Within r²SCAN, orthorhombic ThMoB4 [Cmmm, orthorhombic] is found to have an average atomic basin volume of thorium from Bader analysis of 18.5 Å3, an average atomic basin volume of molybdenum from Bader analysis of 13.5 Å3 and an average atomic basin volume of boron from Bader analysis of 9.1 Å3. Within r²SCAN, monoclinic AgPdF4 [C2/m, monoclinic] is found to have an electron effective mass mn* (density of states) of 2.4 m0, a Nc at room temperature of 9.5e+19 per cm³, a CB1–CB2 separation within the CBM spin channel of 0.58 eV, a hole mass of 2.6 m0, a density-of-states mass md* for holes of 4.7 m0 and a valence band effective density of states Nv at room temperature of 2.5e+20 per cm³. monoclinic CuAu2F8 [P21/c, monoclinic] was studied in r²SCAN, where its elastic stiffness constant C46 equals -0.4 GPa. Y3RhIr2ZnSn2 [Amm2] was studied in r²SCAN, where its interband ε2 averaged over 800–2500 nm equals 38.